Simulation summary

r²SCAN gives HfZr2NiAu2Al3 [Amm2, no. 38] a n(Hf 5d) per atom summed over filled states of 3.0, a band center ε_5d − E_F of occupied Hf states of -2.53 eV, a n(Zr 4d) per atom summed over filled states of 3.1, a band center ε_4d − E_F of occupied Zr states of -2.26 eV, a n(Ni 3d) per atom summed over filled states of 8.8 and a band center ε_3d − E_F of occupied Ni states of -2.56 eV. r²SCAN predicts that RbTmP4O12 [P21/c] has a n(Rb 4p) per atom summed over filled states of 6.0, a centre of gravity of the occupied Rb 4p states with respect to the top of the valence band of -8.06 eV, a n(Tm 5d) per atom summed over filled states of 1.1, a centre of gravity of the occupied Tm 5d states with respect to the top of the valence band of -3.52 eV, a n(P 3p) per atom summed over filled states of 1.1 and a centre of gravity of the occupied P 3p states with respect to the top of the valence band of -5.45 eV. r2SCAN+U predicts that BaGaUO5 [C2/c] has a n(Ba 5p) per atom summed over filled states of 5.9, a centre of gravity of the occupied Ba 5p states with respect to the top of the valence band of -11.25 eV, a n(Ga 4s) per atom summed over filled states of 0.6, a centre of gravity of the occupied Ga 4s states with respect to the top of the valence band of -6.49 eV, a n(Ga 4p) per atom summed over filled states of 0.8 and a centre of gravity of the occupied Ga 4p states with respect to the top of the valence band of -3.87 eV. r2SCAN+rVV10 gives C10H7F2MnO2 [P-1] a n(Mn 3d) per atom summed over filled states of 5.8, a centre of gravity of the occupied Mn 3d states with respect to the top of the valence band of -1.63 eV, a n(H 1s) per atom summed over filled states of 0.7, a centre of gravity of the occupied H 1s states with respect to the top of the valence band of -6.61 eV, a n(C 2p) per atom summed over filled states of 2.6 and a centre of gravity of the occupied C 2p states with respect to the top of the valence band of -5.20 eV. r2SCAN+U+rVV10 predicts that K2AgCuCl6 [C2/m, no. 12] has a n(K 3p) per atom summed over filled states of 6.0, a band center ε_3p − E_F of occupied K states of -12.35 eV, a n(Ag 4d) per atom summed over filled states of 9.5, a band center ε_4d − E_F of occupied Ag states of -3.58 eV, a n(Cu 3d) per atom summed over filled states of 9.4 and a band center ε_3d − E_F of occupied Cu states of -3.64 eV. r2SCAN+rVV10 gives Ba2CeCdS5 [Cmc21, no. 36] a n(Ba 5p) per atom summed over filled states of 6.0, a centre of gravity of the occupied Ba 5p states with respect to the top of the valence band of -11.64 eV, a n(Ce 5d) per atom summed over filled states of 2.2, a n(Ce 4f) per atom summed over filled states of 1.0, a centre of gravity of the occupied Ce 4f states with respect to the top of the valence band of -0.85 eV and a n(Cd 4d) per atom summed over filled states of 10. r²SCAN gives Sc3AlO [Cmmm, no. 65] a n(Sc 3d) per atom summed over filled states of 1.8, a band center ε_3d − E_F of occupied Sc states of -1.95 eV, a n(Al 3p) per atom summed over filled states of 2.7, a band center ε_3p − E_F of occupied Al states of -2.17 eV, a n(O 2p) per atom summed over filled states of 4.9 and a band center ε_2p − E_F of occupied O states of -7.00 eV. r2SCAN+rVV10 gives C2H18F6N8O2Si [P-1, no. 2] a n(Si 3p) per atom summed over filled states of 0.6, a centre of gravity of the occupied Si 3p states with respect to the top of the valence band of -6.13 eV, a n(C 2p) per atom summed over filled states of 1.8, a centre of gravity of the occupied C 2p states with respect to the top of the valence band of -6.04 eV, a n(O 2p) per atom summed over filled states of 5.0 and a centre of gravity of the occupied O 2p states with respect to the top of the valence band of -3.63 eV. r²SCAN gives LiPd2Al4 [R-3m, no. 166] a n(Pd 4d) per atom summed over filled states of 9.3, a band center ε_4d − E_F of occupied Pd states of -4.32 eV, a n(Al 3p) per atom summed over filled states of 2.2 and a band center ε_3p − E_F of occupied Al states of -3.44 eV. r2SCAN+U gives Rb2AlNp3O12 [C2/m] a n(Rb 4p) per atom summed over filled states of 6.0, a centre of gravity of the occupied Rb 4p states with respect to the top of the valence band of -9.35 eV, a n(Al 3p) per atom summed over filled states of 0.6, a centre of gravity of the occupied Al 3p states with respect to the top of the valence band of -4.10 eV, a n(Np 6d) per atom summed over filled states of 1.7 and a centre of gravity of the occupied Np 6d states with respect to the top of the valence band of -3.30 eV. r²SCAN predicts that Ca2Ag3GaAl4 [P-4m2, no. 115] has a n(Al 3p) per atom summed over filled states of 2.6 and a band center ε_3p − E_F of occupied Al states of -2.70 eV. r²SCAN gives RhPd4Au [C2/m, no. 12] a n(Rh 4d) per atom summed over filled states of 8.2, a band center ε_4d − E_F of occupied Rh states of -2.36 eV, a n(Pd 4d) per atom summed over filled states of 9.3, a band center ε_4d − E_F of occupied Pd states of -2.57 eV, a n(Au 5d) per atom summed over filled states of 9.7 and a band center ε_5d − E_F of occupied Au states of -4.30 eV.